We ran r2SCAN+rVV10 on the reaction O-[C4H12NSi]* + Ru(acac)3 → O-Ru(acac)2* + [C4H12NSi]acac (Ru(acac)3 = tris(acetylacetonato)ruthenium) at a full inhibitor layer of bis(dimethylamino)dimethylsilane (bound by SiMe2(NMe2)2 + H* → SiC4H12N* + C2H7N; 0.7 per nm²) on model SiOCH: methylated a-SiO<sub>2</sub>, 2.8 Si-CH<sub>3</sub> nm⁻², 1.4 OH nm⁻² (A = 1.45 nm² per cell) (remark: one patch of a glass that a learned potential made; the slab may have a lower form) and found that its transition-state Bader charge of the reacting Si atom is 3.13 e and its transition-state Bader charge of the reacting Ru atom is 1.68 e.